Formula, System, Method, Remark, Result
reaction Sc(acac)3* → Sc(acac)2* + acac* on Al/Sc-terminated Al3Sc(111) precovered with 1.5 acac per nm², "2.03 nm² cell, acac: acetylacetonate", rev-vdW-DF2, this method missed its lab check on clean surfaces' barriers; the saddle has no imaginary mode on a rigid slab; DFT didn't follow the whole path, "transition-state energy relative to the adsorbed reactant 1.00 eV; apparent activation energy relative to the gas-phase reactant -1.43 eV; transition-state energy relative to that on the clean surface, both referenced to the gas phase 0.95 eV"
*CH2CHCCH → *CHCHCCH + *H on NiAl(100) (Al-terminated), -, r2SCAN+rVV10//rev-vdW-DF2, the same calculation in rev-vdW-DF2 missed its lab check, transition-state energy relative to the adsorbed reactant 1.28 eV; apparent activation energy relative to the gas-phase reactant -2.80 eV
reaction MoCp(CO)2(NO)* → MoCp(CO)(NO)* + CO* on Mo(321) precovered with 10.8 NH per nm², periodic surface cell of 1.67 square nanometres, r2SCAN+rVV10//rev-vdW-DF2, the same calculation in rev-vdW-DF2 missed its lab check on clean surfaces' barriers; the surface itself rearranges; an adsorbed state may be short-lived; it may split as it lands; the saddle has no imaginary mode on a rigid slab; an earlier saddle may be higher; the top lies below the separated reactants or products, transition-state energy relative to the adsorbed reactant -0.35 eV
reaction HfHCpCl2* → HfHCpCl* + Cl* on Hf/N-terminated HfN(100), -, RPBE//rev-vdW-DF2, -, transition-state energy relative to the adsorbed reactant 0.37 eV